{"formula": "orthorhombic ordered W0.75Mo0.25Se1.5Te0.5", "sg": "Pmm2, #25", "xc": "GW (G0W0 from PBE)", "calculated Eg (direct) [eV]": 1.288}
{"formula": "orthorhombic HfO3", "sg": "Cmcm, #63", "case": "+0.5% isotropic strain within the (010) plane", "xc": "rev-vdW-DF2", "volume per atom [Å³ per atom]": 11.8}
{"formula": "rhombohedral LuHfN2", "sg": "R-3m, #166", "case": "keeping the YHfN2 lattice", "xc": "r²SCAN", "calculated band gap Eg [eV]": 0.00}
{"formula": "Rh5Sn3", "sg": "Cmmm", "xc": "SCAN", "density of states within about 0.2 eV of the Fermi energy [states/eV per atom]": 0.508}